Formula	System	Theory	Si–oxo bond length [Å]	Shortest silicon–hydroxide bond length [Å]	Greatest silicon–oxygen distance to coordinated OH⁻ [Å]
[SiO(OH)₃]− in water	tetrahedral coordination, spin singlet	B3LYP-D4/C-PCM with no outer waters	1.571	1.670	1.680